DFT results

| Compound | Case | Method | Remark | Shortest adsorbate-surface O(ads)···Sn(surf) contact (non-bonded) [Å] | Largest change in tungsten-carbon bond length on adsorption [Å] |
|---|---|---|---|---|---|
| W(CO)6 over fluorinated rutile SnO2(110) bearing F at 4.7 nm⁻² in terminal and 4.7 nm⁻² in bridging sites | molecular adsorption, coverage 0.78 nm⁻² | r2SCAN+rVV10 | the gap nearly closes, so it's sensitive to the cell and method | 3.47 | 0.017 |